DFT results

Calculations on neutral V_Al in AlInO3 (space group R3c) (40-atom supercell, referenced to the pure elements) with PBE+D3(BJ) (remark: doubtful: it includes the strain energy of another functional's geometry) yield a defect formation energy of 12.34 eV.